At the DFT-r2SCAN level, Lu₂Ta₃N₄ [I4/mmm, No. 139] shows a shear modulus of 118 GPa and a Young's modulus of 305 GPa.